Calculated properties

Task: estimate the HSE06 ΔSCF on r²SCAN geometries result for an In atom (with a share of the trapped electrons; neighbours O at 2.12, 2.13, 2.27, 2.48 and 2.52 Å; nearest metal In at 2.98 Å; 3.8 Å from the defect) at interstitial H (charge -1; as a hydroxyl; nearest metals In at 2.6 Å, In at 2.8 Å, In at 2.8 Å, In at 2.9 Å and Ga at 3.0 Å) in amorphous indium gallium oxide with an atomic In:Ga ratio of 3:1 (remark: not checked against measurements; a learned potential made the glass; the structure isn't a minimum in HSE06; it may ionize in a larger cell; metals trap two of the electrons, and in HSE06 such forms are almost never as stable as charge +1; includes a lasting rearrangement of the glass; without the cell's charged background, about 0.2 eV higher per unit of positive charge).
Answer: EB(In 3d) − ⟨EB(In 3d, defect-free film)⟩ -0.30 eV

Q: What does r²SCAN ΔSCF give for an In atom (neighbours O at 2.05, 2.09, 2.16, 2.30, 2.36 and 2.42 Å; nearest metal Zn at 3.00 Å) in melt-quenched amorphous InGaZnO4 (quench rate 3 K/ps) (quenched sample no. 3, free of defects) (remark: not checked against measurements; a learned potential made the glass)?
A: The EB(In 3d) − ⟨EB(In 3d, defect-free film)⟩ is -0.06 eV.